Simulation summary

* Ti-N cleavage by F⁻(aq) in TiF₃-NH₂ (oxidized Ti nitride surface, cluster model), 3 further explicit waters, etchant at 1 mol/L, a path on which the metal first binds the new group: B3LYP-D4/C-PCM (remark: this method missed its lab check; the metal has fewer neighbors than in many solids, so may react far more easily than its film; the metal may hold too few waters; ωB97M-V's barriers on metals are below measured ones) free energy rise between the two structures that determine the ωB97M-V barrier (25 °C) 33.4 kJ/mol